With r2SCAN, we obtain for Sc3BeC2F3 (P63mc) a magnetic moment of 0.0 μ_B/atom. With r2SCAN, we obtain for Hf7Si (P-6m2) a magnetic moment of 0.0 μ_B/atom. Calculations on BiInNb3 (P4mm) with r2SCAN+rVV10 (remark: the magnetic order is undecided) yield a magnetic moment of 0.0 μ_B/atom. Calculations on V2MgSe4 (P-3m1) with r2SCAN+rVV10 (remark: the magnetic order is undecided) yield a magnetic moment of 0.0 μ_B/atom. With r2SCAN, we obtain for V2Ti4Sr5KN12 (P4mm) a magnetic moment of 0.0 μ_B/atom. Calculations on FeMnXeF8 (P2/m) with r2SCAN+rVV10 (remark: the magnetic order is undecided) yield a magnetic moment of 0.1 μ_B/atom. Calculations on ScZnO2 (R3m) with r2SCAN yield a magnetic moment of 0.0 μ_B/atom. Calculations on CoPd (P-6m2) with OFR2 yield a magnetic moment of 1.1 μ_B/atom. Experimentally, CoPd (Fm-3m) has a saturation moment per atom of 1.16 μB (extrapolated to 0 K and infinite field, magnetic induction). Calculations on CuInO5As (C2/c) with r2SCAN+rVV10 yield a magnetic moment of 0.0 μ_B/atom. Calculations on Tl2Zr3B4 (P-3m1) with r2SCAN yield a magnetic moment of 0.1 μ_B/atom. Calculations on V2OS3 (C2/m) with r2SCAN+rVV10 yield a magnetic moment of 0.3 μ_B/atom. With r2SCAN+rVV10, we obtain for VCrLiSe4 (Imma) a magnetic moment of 0.6 μ_B/atom. Calculations on RuGdO4 (Pc) with r2SCAN yield a magnetic moment of 0.0 μ_B/atom. With r2SCAN, we obtain for Ru3MnSi4 (P21) (remark: the magnetic order is undecided) a magnetic moment of 0.4 μ_B/atom. Calculations on TaV5C3 (C2/m) with r2SCAN yield a magnetic moment of 0.0 μ_B/atom. With r2SCAN+rVV10, we obtain for TaSnGaO6 (Pnc2) a magnetic moment of 0.0 μ_B/atom. With r2SCAN+rVV10, we obtain for Sn2GeO4 (Cc) a magnetic moment of 0.0 μ_B/atom. Calculations on BaBiMgOsO6 (R3) with HSE06 yield a magnetic moment of 0.0 μ_B/atom. With r2SCAN, we obtain for Ru2TiO6 (C2/m) a magnetic moment of 0.0 μ_B/atom. With r2SCAN+U, we obtain for Co4VO10P (C2) a magnetic moment of 0.0 μ_B/atom. With r2SCAN, we obtain for Mo4C (P4/mmm) a magnetic moment of 0.0 μ_B/atom. With r2SCAN+rVV10, we obtain for HgCu2O4 (P-1) a magnetic moment of 0.0 μ_B/atom. With r2SCAN, we obtain for Fe3MnB2 (Fmm2) a magnetic moment of 1.6 μ_B/atom. Calculations on Co7K9O16 (C2) with r2SCAN+U yield a magnetic moment of 0.2 μ_B/atom. With r2SCAN, we obtain for AlNiBa2N3 (C2/m) a magnetic moment of 0.0 μ_B/atom. With r2SCAN+U, we obtain for Ir2CoNiO6 (I41/amd) (remark: the magnetic order is undecided) a magnetic moment of 0.3 μ_B/atom. Calculations on AgSbSe (P-3m1) with r2SCAN+rVV10 yield a magnetic moment of 0.0 μ_B/atom. With r2SCAN+U, we obtain for CaMnO4Se (P212121) a magnetic moment of 0.0 μ_B/atom. With r2SCAN, we obtain for Al2C (P21/m) a magnetic moment of 0.0 μ_B/atom. With HSE06, we obtain for Sr3VSb3 (C2/m) (remark: the magnetic order is undecided) a magnetic moment of 0.0 μ_B/atom. With r2SCAN, we obtain for In2Ag5La (Pm) a magnetic moment of 0.0 μ_B/atom. With r2SCAN+U, we obtain for Co2Ba2O5 (Pnma) a magnetic moment of 0.0 μ_B/atom.